crystal & case & method & remark & slope of the migration barrier with tensile biaxial strain in the (001) plane [meV/%] & slope of the migration barrier with tensile strain under uniaxial stress along [100] (minimum over orientations) [meV/%] & slope of the migration barrier with tensile strain under uniaxial stress along [100] (maximum over orientations) [meV/%] \\
\hline
rhombohedral LaAlO3 & diffusion of interstitial Mn, path: the lowest for long-range travel along one line, charge 0 & DFT (PBEsol) & rough, as the host's stress is far from linear; a rival form or path lies close; the supercell may bias an open shell's anisotropy; not checked against measurements & -213 & -293 & 105 \\
ZnO & diffusion of interstitial Pd, path: the lowest for long-range travel within one plane, charge +1 & DFT (PBEsol) & a rival form or path lies close; the supercell may bias an open shell's anisotropy; not checked against measurements & -29 & -31 & 40 \\